At the PET-MAD-S 1.6 (machine-learned potential) level, zinc-blende Si0.5Ge0.5 (F-43m) shows an E_f of 0.01 eV/atom.
According to DFT-PBE, Ir (iridium) has a cell parameter a of 3.873 Å, a ρ of 21.97 g/cc, an average distance from each atom to its closest neighbor of 2.739 Å, a d_min(Ir–first shell) of 2.739 Å and a largest Ir–ligand distance in the first coordination shell of 2.739 Å. Experiment gives it a = 3.839 Å (293 K) and a density of 22.56 g/cm³ (fcc, 293.15 K).
According to DFT-r2SCAN, YP (yttrium(III) phosphide) (Fm-3m) has a DOS near EF (about ±0.2 eV) of 0.075 states/eV per atom, a polycrystalline shear modulus in the Voigt-Reuss-Hill approximation of 64.48 GPa, a Hill-averaged Young's modulus of 156.2 GPa, a C11 of 208.1 GPa, a C12 of 30.96 GPa and a C44 of 52.02 GPa.
According to DFT-r2SCAN, ordered W0.5Mo0.5O3 (P4/mmm) (under 12 GPa pressure) has a cell parameter a of 3.737 Å, a c of 7.474 Å, a ρ of 5.978 g/cc, an average distance from each atom to its closest neighbor of 1.867 Å, a d_min(W–first shell) of 1.869 Å and a largest W–ligand distance in the first coordination shell of 1.872 Å.
At the DFT-HSE06 level, Cd3BeS2Se2 (P3m1) shows a theoretical minimum direct band gap of 1.981 eV.
According to rev-vdW-DF2, a sheet of SnGeSe2 (+1.5% biaxial strain in its plane) has an average distance from each atom to its closest neighbor of 2.629 Å, a distance between the outermost atomic planes of 8.379 Å, a d_min(Sn–first shell) of 2.749 Å and a largest Sn–ligand distance in the first coordination shell of 2.818 Å.
According to LDA (VWN), CaBeTiPb2 (P4/nmm) has a magnetic moment of 0.20 Bohr magnetons per atom.
At the DFT-PBE level, PtFe (Pm-3m) (on the lattice of CoFe) shows a DOS near EF (about ±0.2 eV) of 1.318 states/eV per atom, a mean Fermi velocity ⟨vF⟩ of 3.661 10⁵ m/s, a spin polarization P close to the Fermi level of -43.87 %, a C11 of 308.8 GPa, a C12 of 479.1 GPa and a C44 of 204.9 GPa.